Simulation summary

Ba2Ag6Zn3 (P-62m); DFT (r2SCAN); electronic DOS at the Fermi energy: 0.36 per eV per atom
TaNb2Te6 (Cm); r²SCAN+rVV10; Te 5p electron count per atom (filled states): 4.2; mean energy of the filled tellurium 5p states measured from the Fermi level: -3.06 eV